First-principles data

| formula | symmetry | system | theory | remark | result |
|---|---|---|---|---|---|
| InGaZnO4 with an amorphous structure | - | O atom (bonded to 1 Ga and 3 Zn; 2.92 Å from the defect) at an O vacancy holding one H (charge +1; as H on metal; the missing O was bonded to 3 In and 1 Zn; nearest metals Zn at 1.8 Å, In at 2.2 Å, In at 2.3 Å, In at 2.5 Å and Zn at 3.0 Å) | LAK on r²SCAN geometries | such values missed their lab check; a learned potential made the glass; the sign means little, as η is near 1 | ¹⁷O quadrupolar coupling constant C_Q -1.68 MHz |
| vapor-phase oxidative addition (OA) step IrCl3 + SiH4 → IrH(SiH3)Cl3 | - | - | ωB97X-D3(BJ) | spin-contaminated | ΔS_TS (298 K, 1 bar, singlet, step 1 of 2, vs. separated reactants) -132.6 J/(mol K); ZPE correction to the TS enthalpy relative to the isolated reactants (singlet surface, step 1 of 2) 2.1 kJ/mol |
| cleavage of the Si–O bond of Si(CH3)(OH)2–OSiH3, a molecular model of a low-κ organosilicate dielectric, by HF together with HCl in water | - | 3 extra explicit H2O, [preassociated etchant] = 1 M, associative mechanism | r²SCAN-D4/SMD//B3LYP-D4 | this method missed its lab check | overall free-energy barrier ΔG‡ (25 °C, largest climb from the reactants or any earlier minimum) 59.4 kJ/mol; log10 k (Eyring, per bond, k in s⁻¹, 25 °C, 1 M preassociated etchant) 2.4 |
| gaseous Nb(SH)2 | - | name: bis(sulfanyl)niobium | ωB97X-D3(BJ) | - | Hirshfeld charge on Nb 0.38 e; stockholder (Hirshfeld) charge on each SH fragment -0.19 e; Hirshfeld atomic spin population of niobium 2.88; Hirshfeld spin population on each sulfanyl ligand 0.06 |
| an adatom of K on free-standing monolayer 2H-MoSe2 | - | - | rev-vdW-DF2 | a further charge may be stable | equilibrium charge state at midgap 1 e |
| In-Zn-O in the amorphous phase (In:Zn at. ratio 1:3) | - | O atom (neighbours Zn at 1.94 Å (which has 5 O), In at 2.08 Å (5 O), In at 2.16 Å (6 O)), defect-free, melt-quenched sample 2, broadened by 1 eV, energy scale aligned to the experimental peak of ZnO | r²SCAN with half a core hole | such values missed their lab check; a learned potential made the glass | photon energy at which the O K-edge absorption cross section first reaches 0.25 Mb 531.32 eV; O K-edge XAS centroid (528–548 eV) 538.26 eV; energy position of peak 1 of 3 in the O K-edge X-ray absorption near-edge structure 533.1 eV; energy position of oxygen K-edge XANES peak 2 of 3 536.6 eV; E_peak (O K-edge absorption, peak 3 of 3) 545.3 eV |
| the complex stacking fault on (1 1 1) with displacement vector 1/6[1 1 -2] in L12 Al3Sc | - | - | LAK + Landauer transport | the same calculation in r2SCAN missed its lab check on pure metals' clean boundaries | specific resistance (resistance × area) 0.942 fΩ m²; R̄ 33.9 %; Landauer conductance per unit area 0.3596 ×10¹⁵ S/m² |
| the gas-phase reaction CH2CHCHCCH2 → CH2CCHCCH + H2 | - | - | transition-state theory on PBE0-D3(BJ) with Lindemann falloff | the same calculation in ωB97M-V missed its lab check on main-group rates | log10 of the first-order rate constant in s⁻¹ at 300 °C under 100 Pa of N2 -18.6 |
| Cu | Fm-3m, cubic | Cu-site Mn at the (111) ISF | DFT-r2SCAN | - | Bader charge of Mn at the site nearest the fault plane 0.70 e; nearest-neighbour distance of Mn at the site closest to the fault plane 2.556 Å; Bader charge of Mn far from the fault 0.70 e; nearest-neighbor distance of Mn far from the fault 2.554 Å; relaxation volume at a bulk-like site far from the fault plane 3.5 Å3 |
| amorphous HfO2 with 6.7 OH/nm² | - | reaction O-H* + Hf(NMe2)4 → O-Hf(NMe2)3* + HNMe2 (Hf(NMe2)4 = tetrakis(dimethylamido)hafnium) at a full inhibitor layer of 1,2,4-triazole (bound by triazole + OH* → C2H2N3* + H2O; 4.2 per nm²), less one molecule per cell,, 1.19 nm² slab cell, gas phase at 10 Pa | transition-state theory on rev-vdW-DF2//r²SCAN+rVV10 | not checked against measurements; from a constrained structure, not a true saddle; one patch of a glass that a learned potential made; the top may be a constrained point on the way into the layer; with estimated vibrations | Arrhenius activation energy referenced to the adsorbed state at 250 °C 0.62 eV; decadic logarithm of the rate coefficient in s⁻¹ for reaction out of the adsorbed state at 250 °C 7.1; log10(k_−1/s⁻¹) for the reverse step at 250 °C 3.4; log10 of the reaction probability per surface collision at 250 °C -9.7 |
| adlayer of acac on Ni-terminated δ-Ni2Si(100) (axes b < a < c) | - | 1.05 nm² cell, acac: acetylacetonate | rev-vdW-DF2 | - | electron work function at a surface coverage of 1.0 nm⁻² 4.38 eV; average Bader charge per adsorbate at a coverage of 1.0 nm⁻² -1.05 e; electron work function at a surface coverage of 1.9 nm⁻² 4.06 eV; average Bader charge per adsorbate at a coverage of 1.9 nm⁻² -1.06 e; electron work function at a surface coverage of 2.9 nm⁻² 3.46 eV; average Bader charge per adsorbate at a coverage of 2.9 nm⁻² -0.77 e |
| gaseous WF6 | - | 10 Pa in 100 Pa of N2 | unimolecular rate theory on r²SCAN-D4//PBE0-D3(BJ) | the same calculation in ωB97M-V missed its lab check on main-group rates | lg(k_upper / s⁻¹) at 100 °C, one-step unimolecular decomposition, sum over channels -54.2; lg(k_upper / s⁻¹) at 200 °C, one-step unimolecular decomposition, sum over channels -38.8; lg(k_upper / s⁻¹) at 300 °C, one-step unimolecular decomposition, sum over channels -28.7; lg(k_upper / s⁻¹) at 400 °C, one-step unimolecular decomposition, sum over channels -21.7 |
| amorphous In-Ga-Zn oxide (In:Ga:Zn = 2:3:1) | - | O atom (bonded to 1 In, 1 Ga and 2 Zn at 1.88 to 2.15 Å), defect-free, quenched sample 1 | LAK on r²SCAN geometries | such values missed their lab check; a learned potential made the glass | ¹⁷O quadrupolar coupling constant C_Q 2.96 MHz |
| layered hexagonal (held flat) Al0.75Sc0.25N with Zr on 12.5% of the cation sites and compensating vacancies on 4.17% of the cation sites | - | stress-free, one quasi-random Al28Sc12Zr6N48 cell | r²SCAN+rVV10 | the same calculation in HSE06 missed its lab check | theoretical E_g (counting any defect levels) 2.0 eV |
| diamond cubic Si | - | pair made of a substitutional bismuth impurity and a substitutional carbon impurity, in the q = +1 charge state | DFT-r2SCAN | such values missed their lab check; one k-point can split like atoms by about 0.3 eV; the frozen core may make Si's shifts 10 to 20% too large | initial-state Si 2p core-level binding-energy shift relative to the perfect crystal, averaged over 3 atoms 2.6 Å from the defect center 0.86 eV; initial-state Si 2p core-level binding-energy shift relative to the perfect crystal, averaged over 3 atoms 3.3 Å from the defect center 0.63 eV; initial-state Si 2p core-level binding-energy shift relative to the perfect crystal, averaged over 5 atoms 3.9 Å from the defect center 0.33 eV; initial-state Si 2p core-level binding-energy shift relative to the perfect crystal, averaged over 3 atoms 4.6 Å from the defect center 0.20 eV; initial-state Si 2p core-level binding-energy shift relative to the perfect crystal, averaged over 2 atoms 5.1 Å from the defect center 0.35 eV |
| indium-doped AlN, hexagonal BN-like polymorph with planarity enforced, 25% cation-site doping | - | σ = 0, single SQS configuration, Al36In12N48 | DFT-r2SCAN | not checked against measurements | energy relative to the wurtzite phase 340.6 meV per formula unit |
| gas-phase reaction e + Ta(OH)3 → OH⁺ + Ta(OH)2 + 2e | - | - | B2GP-PLYP-D3(BJ)//ωB97X-D3(BJ) | not checked against measurements; a ground state's spin is unsure; spin-contaminated | thermochemical threshold E_th(0 K) 18.27 eV |
| Mg-substituted SrHfO3 perovskite (1 Mg replacing Hf, 1 O vacancy, 8-f.u. cell) | - | minimum-energy configuration among those sampled, fully optimized, P1 symmetry, a ≤ b ≤ c in pseudocubic notation | PBEsol on r²SCAN+rVV10 geometries | not checked against measurements | mean Born dynamical charge of strontium in the a direction 2.53 e; ⟨Z*_bb⟩ of Sr 2.46 e; mean Born effective charge Z*_cc of Sr 2.51 e; mean Born dynamical charge of hafnium in the a direction 5.30 e; ⟨Z*_bb⟩ of Hf 5.48 e; mean Born effective charge Z*_cc of Hf 5.46 e |
| LiRhAl2 | Fm-3m, cubic | monocrystalline with (001) top facet, current flow in the plane of that facet and normal to [110], zero surface specularity | r²SCAN + a Boltzmann size-effect model | not checked against measurements; its bulk resistivity comes from a calculation that missed its lab check | 295 K resistivity of a square nanowire, 5 nm × 5 nm cross-section 25.2 μΩ-cm; 295 K resistivity of a square nanowire, 10 nm × 10 nm cross-section 16.7 μΩ-cm; 295 K resistivity of a square nanowire, 20 nm × 20 nm cross-section 12.4 μΩ-cm |
| gas-phase dissociative electron attachment e⁻ + HfCpH2 → HfCpH + H⁻ | - | - | PBE0-D3(BJ)//ωB97X-D3(BJ) | not checked against measurements; a ground state's spin is unsure; a structure keeps a stray imaginary mode | thermochemical threshold E_th(0 K) 2.47 eV |
| gas-phase reaction ZrEt4 + H2S → ZrEt3(SH) + C2H6 | - | - | PBE0-D3(BJ) | - | absolute wavenumber of the transition state's imaginary normal mode 356 cm⁻¹; TS S-H bond distance (cleaving bond) 1.468 Å; TS Zr-C bond distance (cleaving bond) 2.359 Å; forming C-H bond length in the transition state 1.705 Å; forming Zr-S bond length in the transition state 2.882 Å |
| wurtzite AlN | P63mc | Au on Al's site, charge +1, 3 unpaired electrons, no free-carrier scattering, 1e20 defects/cm³, averaged over directions | r²SCAN + T-matrix and Boltzmann transport | this method missed its lab check on dopants that give free carriers; the defect's scattering is probably a little low; leaves out scattering by the defect's spin or reorientation | 300 K lattice thermal conductivity with phonon MFPs boundary-limited to 20 nm 28.7 W/mK; 300 K lattice thermal conductivity with phonon MFPs boundary-limited to 100 nm 59.4 W/mK; 300 K lattice thermal conductivity with phonon MFPs boundary-limited to 1000 nm 89.1 W/mK |
| 4H-SiC | P63mc | B on Si's site next to B on Si's site, in its lowest form at each charge | DFT-r2SCAN | not checked against measurements | V_rel (q = -1, E_F = VBM) -10.3 Å3; Ω_rel for q = -1 with E_F at the conduction-band minimum -10.6 Å3; formation energy shift per percent of tensile biaxial (001) strain, q = -1, at E_F = E_V 283 meV/%; strain derivative of the defect formation energy for uniaxial stress along [100] (tensile strain positive), charge state -1, E_F at the VBM, minimum over defect orientations 89 meV/%; strain coefficient of the formation energy (tension positive) for uniaxial loading along [100] with free lateral relaxation, most positive over orientations, charge -1, Fermi level at E_V 149 meV/% |
| an extra Al atom in amorphous Zr61Ni39 | - | relaxed from the largest voids, mean over sites | PBEsol on r²SCAN geometries | the same calculation in r2SCAN missed its lab check; a learned potential made the glass; other atoms move most in some hops; single hops understate the barrier to diffusion | migration barrier of the lowest-energy single hop, relative to its starting site 0.87 eV |